DFT results

Within r2SCAN, Ni9Co2Pt in P4/mmm, no. 123 (under 4 GPa) is found to have a bulk modulus of 236 GPa. Ag3Ni2Sc3 in P-62m, no. 189 was studied in SevenNet-l3i5 (machine-learned potential), where its bulk modulus equals 99 GPa. AgCsSe in Cmcm, no. 63 was studied in r2SCAN, where its bulk modulus equals 14 GPa. Within PBEsol, W2Ta3CN4 in P3m1, no. 156 (cell parameters taken from Ta3Zr2CN4) is found to have a bulk modulus of 266 GPa. Within PET-OMat-S (machine-learned potential), Pd2F5 in C2/c, no. 15 is found to have a bulk modulus of 48 GPa. ScYLi2Te4 in P2/m, no. 10 was studied in PBEsol, where its bulk modulus equals 38 GPa. PtInGa in P4/nmm was studied in PET-OMat-S (machine-learned potential), where its bulk modulus equals 88 GPa. ZnNiAs in P4/nmm, no. 129 was studied in PET-OMat-S (machine-learned potential), where its bulk modulus equals 103 GPa. Within PET-OMat-S (machine-learned potential), SnCdMg3O6 in R3m, no. 160 is found to have a bulk modulus of 102 GPa. Within Stillinger-Weber (force field), HgCd3Se4 in R3m, no. 160 is found to have a bulk modulus of 53 GPa. Ni9ScY2 in R-3m, no. 166 was studied in SevenNet-0 (machine-learned potential), where its bulk modulus equals 143 GPa. Within EAM (force field), Cu2AgNi3 in P3m1, no. 156 is found to have a bulk modulus of 123 GPa.